Computed values

C15 HfZn2 (space group Fd-3m), Ti substituting for Hf, 1 in 8 by MACE-MPA-0 (machine-learned potential) → substitution energy 0.1 eV
monoclinic MgSiO3 (space group C2/m), N dopant on an O site (site 2 of 3), substituted fraction x = 1/18 by revPBE (remark: doubtful: it includes the strain energy of another functional's geometry) → substitution energy 5.2 eV
orthorhombic Ba7Ga4As9 (space group Pmmn), Si dopant on an As site (site 5 of 5), substituted fraction x = 1/18 by PBEsol (remark: doubtful) → substitution energy 1.8 eV
trigonal SiGe (space group P3m1), Sb dopant on a Ge site (site 5 of 6), substituted fraction x = 1/18 by PBEsol → substitution energy 0.9 eV
orthorhombic In2PAs (space group Pmn21), Sb dopant on an As site, substituted fraction x = 1/8 by PBEsol → substitution energy 0.4 eV
trigonal GaSb (space group P3m1), Si dopant on a Ga site, substituted fraction x = 1/18 by r2SCAN (remark: doubtful) → substitution energy 1.4 eV
HfIr3 (space group Pm-3m), Sc substituting for Hf, 1 in 8 by PET-OMat-S (machine-learned potential) → substitution energy 0.8 eV
hexagonal La2TiMoN4 (space group P-6m2), S dopant on a N site (next to 3 La, 1 N and 3 Ti), substituted fraction x = 1/16 by PET-MAD-S 1.6 (machine-learned potential) → substitution energy 0.6 eV
C11b WSi2, Cr dopant on a W site, -1.2% biaxial strain in the (001) plane, 1/9 doping by MACE-MPA-0 (machine-learned potential) → substitution energy 0.3 eV
TiTaGe2Si2 (space group C2), Hf substituting for Ta, 1 in 6 by MACE-MPA-0 (machine-learned potential) → substitution energy -0.2 eV
trigonal WMoS3Te (space group P3m1), P dopant on a S site (site 2 of 3), +3% biaxial strain in the (0001) plane (indexed on the ordered cell), 1 in 12 by PBE+D3(BJ) → substitution energy 1.4 eV
Ga5AlN6 (space group P3m1), Ge substituting for Ga (site 5 of 5), 1 in 20 by LDA (remark: doubtful: it includes the strain energy of another functional's geometry) → substitution energy 2.2 eV
η2-AlCu, Si dopant on an Al site (next to 6 Al and 6 Cu), substituted fraction x = 1/15 by PBEsol → substitution energy 0.5 eV
monoclinic Ni8GeSi3 (space group Pm), Co dopant on a Ni site (site 5 of 8), substituted fraction x = 1/16 by SevenNet-0 (machine-learned potential) → substitution energy 0.1 eV
trigonal InGa3Se3S (space group P3m1), Al dopant on an In site, substituted fraction x = 1/4 by r²SCAN+D3(BJ) (remark: doubtful: it includes the strain energy of another functional's geometry) → substitution energy -0.6 eV
monoclinic HfSiN2O (space group P21), Ga dopant on a Si site, substituted fraction x = 1/6 by r2SCAN → substitution energy 4.3 eV